Simulation summary

We ran r2SCAN+rVV10 on RuO4 adsorbed on hydroxylated wurtzite ZnO(0001), with 5.6 bridging OH per nm² (coverage 0.92 per nm², intact) (remark: the gap nearly closes, so it's sensitive to the cell and method; the slab has an unscreened polarization field; a bond of the surface opens) and found that its shortest O_ads–Zn_surf bond distance is 2.08 Å, its O-H(surf)···O hydrogen bond length (shortest, H···O) is 2.28 Å and its largest Ru-O bond length change, adsorbed minus free molecule is 0.067 Å.